DFT results

Compound	Symmetry	Case	Functional	Remark	Result
hydroxylated monoclinic HfO2(-111), with 2.3 terminal OH and 2.3 bridging OH per nm²	-	band of the bend of CH bonded to two C and Ru (the 6th highest in wavenumber of 6 such; 5 modes per cell) at the reacting site after the step O-H* + RuCp2 → O-Ru(C5H5)* + CpH, 1.3 nm² cell	rev-vdW-DF2	such values missed their lab check in r2SCAN+rVV10; the product may have lower forms	intensity-weighted band center in the harmonic approximation 828 cm⁻¹
single S adatom on the Al(111) surface	-	-	RPBE	not checked against measurements	energy change on adsorbing an isolated atom on the surface (negative if bound) -4.709 eV
β-Ga₂O₃	-	(Cl_O + Zn_Ga) complex, charge +1, spin 1/2, on the Ga site with 4 O at a mean 1.84 Å and the O site with 3 Ga at a mean 1.91 Å, about C1 symmetry, nucleus: Cl with 1 Zn at 2.31 Å and 2 Ga at 2.35 to 2.37 Å, part of the defect, 3.18 Å from the atom with the most spin	PBEsol on HSE06 geometries	-	³⁵Cl NQCC 13.9 MHz; N↑ − N↓ in the atom's Voronoi cell 0.005 electrons
indium gallium oxide (amorphous, 1 In per 2 Ga)	-	O atom (neighbours Ga at 1.86 Å (which has 4 O), In at 2.06 Å (4 O), In at 2.14 Å (5 O)), defect-free, quenched sample 8, 1 eV broadening, energy scale calibrated to ZnO's measured peak	r2SCAN with a full core hole	not checked against measurements; a learned potential made the glass	O K-edge σ_abs at peak 1 of 3 0.94 Mb; σ_abs at O K-edge peak 2 of 3 0.79 Mb; absolute height of the 3rd of 3 oxygen K-edge absorption peaks 0.56 Mb
the gas-phase silylation Ru(Me-amd)2(CO)2 + SiH2Cl2 → Ru(Me-amd)(SiHCl2)(CO)2 + HMe-amd	-	HMe-amd: N,N'-dimethylacetamidine, Me-amd: N,N'-dimethylacetamidinate	r2SCAN-D4//ωB97X-D3(BJ)	not checked against measurements; part of the path wasn't followed, so the barrier may be higher	enthalpy barrier at 298 K with respect to the free reactants on the singlet potential energy surface 41.0 kJ/mol
TiSi2	Cmcm	Pd migration by the vacancy mechanism, on Ti's site, paired with a vacancy of Ti, axes a < c < b	RPBE on r2SCAN geometries	not checked against measurements	vacancy–solute binding energy, positive for attraction 0.18 eV
amorphous InGaZnO_x (In/Ga/Zn molar ratio 1/1/2)	-	Ga atom (bonded to 4 O; 3.85 Å from the defect) at an O vacancy with one H 4.3 Å away (charge -1; as H on metal; the missing O was bonded to 2 In and 2 Zn; the metals nearest to the vacant site are In at 1.7 Å, Zn at 1.9 Å, Zn at 2.0 Å, Zn at 2.6 Å and Zn at 3.3 Å)	r2SCAN	such values missed their lab check; a learned potential made the glass; it may ionize in a larger cell; metals trap two of the electrons, and in HSE06 such forms are almost never as stable as charge +1; includes a lasting rearrangement of the glass	C_Q (e²qQ/h) of ⁷¹Ga 21.8 MHz; quadrupolar asymmetry 0.51
(111)-oriented silicon with hydrogen surface termination outside the reaction site	-	band of the Si-Cl stretch of Cl bonded to Si (2 modes per cell) at the reacting site after the step SiH2Cl2(g) → SiH2Cl* + Cl* (at two neighbouring top atoms (bare Si and bare Si)), 1.2 nm² cell	rev-vdW-DF2	the product may have lower forms	intensity-weighted band center in the harmonic approximation 515 cm⁻¹